DFT results

compound & case & functional & remark & result \\
\hline
3.7 S/nm² adsorbed on the initially bare 4H-SiC (11-20) surface & in-plane supercell area: 1.07 nm2 & r2SCAN+rVV10 & from a provisional projection & avg. ICOHP (Si–C back bonds, intact), before modification, surface Si binding 1 added S -8.52 eV; final-state average ICOHP of the unbroken back bonds to C of surface Si atoms having 1 added S neighbors -7.17 eV \\
bilayer of GaSe-type Ga2SSe (Se-Ga-Ga-S from the bottom) on ZrS2 in AbC BccB stacking & site order bottom to top, uppercase = anion, coherently strained layers & LDA & not checked against measurements & energy relative to AbC AbbA stacking 22.93 meV per unit cell; interlayer gap Δz between the interfacial atomic planes 3.026 angstrom; ΔV (top vacuum − bottom vacuum) -114.0 mV; rigid-layer shear mode frequency 12.5 cm^-1; interlayer breathing frequency ωLB in the rigid-layer model 34.1 cm^-1 \\
the reaction H2O* → OH* + H* on Ru(10-15) precovered with 0.6 cymene per nm² & 1.69 nm² cell, cymene: p-cymene & harmonic transition-state theory on r2SCAN+rVV10//rev-vdW-DF2 & the same calculation in rev-vdW-DF2 missed its lab check on clean surfaces' barriers; the search may have missed a lower arrangement of the layer & log10 kf(200 °C) in s⁻¹ 7.0; log10 kf(300 °C) in s⁻¹ 8.0; log10 kf(400 °C) in s⁻¹ 8.7; common logarithm of the rate constant of the back reaction in s⁻¹ per site, at 300 °C and unit coverages -1.1 \\
amorphous In-Zn oxide (In:Zn = 1:3) & O atom (bonded to 4 Zn; 2.96 Å from the defect) at an O vacancy with one H 3.4 Å away (charge -1; as H on metal; the missing O was bonded to 4 Zn; the metals nearest to the vacant site are In at 1.8 Å, Zn at 1.9 Å, Zn at 1.9 Å, Zn at 2.7 Å and Zn at 3.1 Å) & r²SCAN & not checked against measurements; a learned potential made the glass; it may ionize in a larger cell; metals trap two of the electrons, and in HSE06 such forms are almost never as stable as charge +1; without the cell's charged background, about 0.2 eV higher per unit of positive charge; with the core hole its sign may differ & initial-state chemical shift of the O 1s binding energy from its mean in the defect-free film -0.07 eV; initial-state O 1s core-level binding energy shift relative to the same atom in the defect-free structure 0.29 eV \\